DFT results

Q: What does r2SCAN+rVV10 give for RbKPtC2 (space group P21/m)?
A: The bulk modulus B0 is 44 GPa.

Task: estimate the r²SCAN result for Gd2MgPd2 (space group P4/mbm).
Answer: bulk modulus B0 77 GPa

Task: estimate the r²SCAN result for Na5Ru2P2 (space group I4/mmm).
Answer: bulk modulus B0 24 GPa

Q: What does r²SCAN give for Ba3V2O8 (space group R-3m)?
A: The bulk modulus B0 is 79 GPa.